First-principles data

- Ho2SeI2 [R-3m]: r²SCAN+D4 (remark: 4f moments left out) magnetization M 0.0 μB/atom
- orthorhombic NaCN2H [Pbcm, #57]: an optimally tuned hybrid calculated bandgap energy 7.7 eV
- monoclinic Ir3Si5 [P21/c, #14], Ni_i: r²SCAN, against HSE06's band edges donor depth below Ec 1.10 eV, depth of the defect's deepest level from the nearer band edge 0.40 eV
- monoclinic Cs2W(O2)4 [P21/c, #14]: r²SCAN+rVV10 smallest energy separation to the next band among states near the valence band maximum 0.00 eV, hole effective mass in the lightest direction 25.94 m_0, absolute VBM offset between spin channels 0.00 eV, energy separation between the highest and second-highest valence bands at the VBM k-point 0.09 eV
- Zr3NbN2 [Cmcm]: HSE06 calculated bandgap energy 0.0 eV
- monoclinic Pd2Pt8Zn [C2/m, #12], C_i: r²SCAN single-atom carbon binding energy in the host -1.63 eV, ΔV on adding one C atom 8.7 Å3, change in total magnetic moment of the cell on adding one C atom 0.00 Bohr magnetons
- alpha-LiAlO2 [R-3m, #166]: HSE06 calculated bandgap energy 8.4 eV
- orthorhombic FeSn15Te16 [Fmm2, #42]: r²SCAN+rVV10 volume per atom 31 Å3/atom